Computed values

Compound & Case & Theory & Remark & Result \\
\hline
methylated a-SiO2 (SiOCH model) with 2.8 Si-CH3 and 1.4 OH per nm² & reaction O-H* + Ru(tmm)(CO)3 → O-Ru(CO)3(tmm·H)* (Ru(tmm)(CO)3 = tricarbonyl(trimethylenemethane)ruthenium) at a full inhibitor layer of (dimethylamino)dimethyl(octyl)silane (bound by SiMe2(nOct)(NMe2) + H* → SiC10H23* + C2H7N; 0.7 per nm²), lateral cell area: 1.45 nm² & ωB97M-V//r²SCAN+rVV10 & not checked against measurements; one patch of a glass that a learned potential made; the slab may have a lower form & energy of the transition state with respect to the separated reactants 2.15 eV; ΔE‡ (from the adsorbed state) 2.74 eV; TS energy on the inhibited surface relative to that on the uninhibited surface, each at its best site 1.52 eV; ΔE, separated reactants → adsorbed products 1.09 eV \\
a-Si3N4 slab terminated by NH2 (4.3 nm⁻²) and NH (4.3 nm⁻²) & reaction [C2H3O2]* + Mo(CO)6 → [C2H3O2]Mo(CO)5* + CO at a full inhibitor layer of acetic acid (bound by AcOH + NH2* → C2H3O2* + NH3; 4.3 per nm²), less one molecule per cell,, lateral cell area: 1.16 nm² & rev-vdW-DF2//r²SCAN+rVV10 & not checked against measurements; its edge-sharing tetrahedra may be unusually reactive; one patch of a glass that a learned potential made; the slab has a lower form & energy of the transition state with respect to the separated reactants 0.72 eV; ΔE‡ (from the adsorbed state) 1.18 eV; ΔE, separated reactants → adsorbed products 0.18 eV; net reaction energy with reactants and products at infinite separation 0.34 eV \\
a-Al2O3 with an OH site density of 7.2 sites/nm² & reaction O-[C4H12NSi]* + MoF6 → O-MoF5* + [C4H12NSi]F at a full inhibitor layer of bis(dimethylamino)dimethylsilane (bound by SiMe2(NMe2)2 + H* → SiC4H12N* + C2H7N; 1.8 per nm²), lateral cell area: 1.11 nm² & HSE06-D3(BJ)//r²SCAN+rVV10 & not checked against measurements; an unconfirmed saddle; one patch of a glass that a learned potential made; the slab has a lower form & energy of the transition state with respect to the separated reactants -0.25 eV \\
a-HfO2 with an OH site density of 6.7 sites/nm² & reaction O-[C3H9Si]* + Hf(NMe2)4 → O-Hf(NMe2)3* + [C3H9Si]NMe2 (Hf(NMe2)4 = tetrakis(dimethylamido)hafnium) at a full inhibitor layer of hexamethyldisilazane (bound by SiMe3(NHSiMe3) + H* → SiC3H9* + SiC3H11N; 2.5 per nm²), less one molecule per cell,, lateral cell area: 1.19 nm² & optB88-vdW//r²SCAN+rVV10 & not checked against measurements; from a constrained structure, not a true saddle; one patch of a glass that a learned potential made; other bonds change too & energy of the transition state with respect to the separated reactants -0.37 eV; ΔE‡ (from the adsorbed state) 0.96 eV \\
clean TiN(100) surface & reaction [C2H6N]* + Ru(EtCp)(dmpd) → dmpd* + [C2H6N]Ru(EtCp) (Ru(EtCp)(dmpd) = (2,4-dimethylpentadienyl)(ethylcyclopentadienyl)ruthenium) at a full inhibitor layer of bis(dimethylamino)dimethylsilane (bound by SiMe2(NMe2)2 → SiC4H12N* + C2H6N*; 1.1 per nm²), lateral cell area: 1.78 nm² & r²SCAN+rVV10 & not checked against measurements; a higher saddle may lie on the way; a structure isn't fully relaxed; from a constrained structure, not a true saddle; the true top may be higher & energy of the transition state with respect to the separated reactants 2.99 eV \\
Si52N56H16 model of Si-rich a-SiN:H with 13% hydrogen content & reaction Si-Si + HF → Si-F + H-Si of one molecule with one Si-Si bond, for a typical Si–Si bond of 2.33 Å, with 3 N and 1 Si neighbors on the attacked atom and 2 N and 2 Si on the leaving atom, whose other bonds make angles of 102°, 111° and 134° with this bond & r²SCAN+rVV10 & barely checked against measurements; the glass is a bond-switching model; other bonds change too; probably about 0.2 eV too low, to judge by coupled cluster on molecules & relative TS energy ΔETS (w.r.t. the gas-phase reactant and guest-free glass) 1.26 eV; transition-state energy above the molecule's lowest state beside the bond 1.75 eV \\
clean (111) facet of Cu & reaction Hf(OtBu)4 → Hf(OtBu)3* + OtBu* (Hf(OtBu)4 = tetrakis(tert-butoxo)hafnium) at a full inhibitor layer of aniline (bound by aniline → C6H6N* + ½ H2; 5.4 per nm²), less one molecule per cell,, lateral cell area: 1.48 nm² & optB88-vdW//r²SCAN+rVV10 & not checked against measurements; a surface atom is drawn up, over an unknown barrier; from a constrained structure, not a true saddle; the inhibitors move aside, over an unknown barrier & energy of the transition state with respect to the separated reactants 2.94 eV; ΔE‡ (from the adsorbed state) 4.11 eV; TS energy on the inhibited surface relative to that on the uninhibited surface, each at its best site 3.70 eV \\
clean (110) facet of W & reaction Mo(NtBu)2(NMe2)2 → Mo(NtBu)2(NMe2)* + NMe2* (Mo(NtBu)2(NMe2)2 = bis(tert-butylimido)bis(dimethylamido)molybdenum) at a full inhibitor layer of ethanol (bound by EtOH → C2H5O* + ½ H2; 6.7 per nm²), less one molecule per cell,, lateral cell area: 1.48 nm² & r²SCAN+rVV10 & not checked against measurements; its electronic state is in doubt; the reference layer relaxed to a lower form & energy of the transition state with respect to the separated reactants 2.05 eV; ΔE‡ (from the adsorbed state) 2.91 eV; TS energy on the inhibited surface relative to that on the uninhibited surface, each at its best site 7.49 eV \\
clean (0001) facet of Ru & reaction Ru(tmm)(CO)3 → Ru(tmm)(CO)2* + CO* (Ru(tmm)(CO)3 = tricarbonyl(trimethylenemethane)ruthenium) at a full inhibitor layer of 1-hexyne (bound by BuCCH → C6H9* + ½ H2; 6.3 per nm²), less one molecule per cell,, lateral cell area: 1.57 nm² & r²SCAN+rVV10 & not checked against measurements; other bonds change too; the top may be a constrained point on the way into the layer & energy of the transition state with respect to the separated reactants 2.93 eV; TS energy on the inhibited surface relative to that on the uninhibited surface, each at its best site 6.86 eV \\
model native oxide of Cu: Cu2O(100), bridging OH coverage 5.6 per nm² & reaction O-H* + HfCpCl3 → O-Hf(C5H5)Cl2* + HCl (HfCpCl3 = trichloro(cyclopentadienyl)hafnium), lateral cell area: 1.43 nm² & rev-vdW-DF2//r²SCAN+rVV10 & r2SCAN+rVV10 missed its lab check on barriers & energy of the transition state with respect to the separated reactants -0.41 eV \\
clean (110) facet of Mo & reaction MoCp2H2 → MoH(C5H5)2* + H* (MoCp2H2 = bis(cyclopentadienyl)dihydridomolybdenum) at a full inhibitor layer of acetylacetone (enol) (bound by Hacac → C5H7O2* + ½ H2; 3.3 per nm²), lateral cell area: 1.54 nm² & r²SCAN+rVV10 & not checked against measurements; a structure isn't fully relaxed; the top may be a constrained point on the way into the layer & energy of the transition state with respect to the separated reactants 5.48 eV; TS energy on the inhibited surface relative to that on the uninhibited surface, each at its best site 8.75 eV \\
a-TiO2 with an OH site density of 4.1 sites/nm² & reaction O-H* + MoO2Cl2 → O-MoO2Cl* + HCl at a full inhibitor layer of ethanol (bound by EtOH + OH* → C2H5O* + H2O; 4.1 per nm²), less one molecule per cell,, lateral cell area: 1.46 nm² & HSE06-D3(BJ)//r²SCAN+rVV10 & not checked against measurements; from a constrained structure, not a true saddle; one patch of a glass that a learned potential made; the products lie above the transition state & energy of the transition state with respect to the separated reactants -0.35 eV; TS energy on the inhibited surface relative to that on the uninhibited surface, each at its best site 0.71 eV \\